Calculated properties

MgCdCl4, two-dimensional crystal by PBE => ionization energy 8.0 eV
Ga3Al (I4/mmm, No. 139), pressure: 16 GPa by LDA => density of states within about 0.2 eV of the Fermi level 0.362 states/eV per atom
GeSb2S4, two-dimensional crystal by LDA => formation energy -0.3 eV per atom
HfTa2N3 (P2/m) by PBE => formation energy -1.2 eV per atom
Rh3Cu3In2 (R-3m, No. 166) by PBE => density 9.988 g/cm³, mean distance to the nearest neighbour 2.658 Å, lattice constant a 4.435 Å, lattice constant c 21.34 Å, mean distance from the In site to its 14 nearest neighbours 2.879 Å
TiTaSi4 (F222, No. 22), pressure: 12 GPa by RPBE => density of states within about 0.2 eV of the Fermi level 0.245 states/eV per atom
ScMn5Fe2O12 (C2/m, No. 12) by PBE+U => magnetic moment 1.5 μB per atom
Cd5ZnS5Se (P3m1, No. 156), pressure: 0.5 GPa by SevenNet-0+D3(BJ) (machine-learned potential) => volume 25 Å³ per atom
MnFePtNi (Pmmm, No. 47) by WC => density of states within about 0.2 eV of the Fermi level 1.124 states/eV per atom, mean Fermi velocity 2.860 10⁵ m/s, spin polarisation near the Fermi level -36.40 %, largest spin moment on one atom 3.262 μB
Al3PAsSb (Cm, No. 8), (001) biaxial strain, ε = +4.5% by r²SCAN+D3(BJ) => calculated band gap 1.2 eV
RuCoIrSi6 (I4mm, No. 107) by PET-OMat-S (machine-learned potential) => elastic constant C44 59.26 GPa
Ru5Pt3 (P-6m2), +2% biaxial strain in the (0001) plane by PBEsol => density of states within about 0.2 eV of the Fermi level 1.152 states/eV per atom, energy relative to the unstrained cell 19.02 meV/atom, mean in-plane stress, positive in tension 10.33 GPa
Tl3AsS3 (R3m, No. 160), (11-20) biaxial strain, ε = -2% by PBEsol (remark: doubtful) => static dielectric constant 26
PtCuAl2 (P2/m, No. 10), (001) biaxial strain, ε = -3% by PW91 => density of states within about 0.2 eV of the Fermi level 0.355 states/eV per atom, mean Fermi velocity 6.883 10⁵ m/s
Zr2Ge2PCl (P4mm, No. 99) by PET-MAD-S 1.6 (machine-learned potential) => shear modulus (Hill average) 66.79 GPa, Young's modulus (Hill average) 167.0 GPa, elastic constant C11 179.0 GPa, elastic constant C12 76.86 GPa, elastic constant C13 71.88 GPa, elastic constant C33 205.2 GPa
Ga2Al2SbPAs2 (Aem2, No. 39), (010) biaxial strain, ε = -3% by MACE-MPA-0 (machine-learned potential) => energy relative to the unstrained cell 19.18 meV/atom, mean in-plane stress, positive in tension -4.329 GPa